Simulation summary

| Crystal | System | Functional | Remark | Initial-state O 1s binding-energy shift (relative to its element's mean in the defect-free film) [eV] | Initial-state O 1s binding-energy shift (relative to the same atom without the defect) [eV] |
|---|---|---|---|---|---|
| InGaZnO4 (amorphous) | O atom (bonded to 2 In, 1 Ga and 1 Zn; 3.70 Å from the defect) at an O vacancy (charge +2; the missing O was bonded to 2 In and 1 Ga; nearest metals In at 2.3 Å, Ga at 2.9 Å, In at 3.0 Å, Ga at 3.7 Å and Ga at 3.8 Å) | r2SCAN | not checked against measurements; a learned potential made the glass; without the cell's charged background, about 0.2 eV higher per unit of positive charge; with the core hole its sign may differ | 0.49 | 0.11 |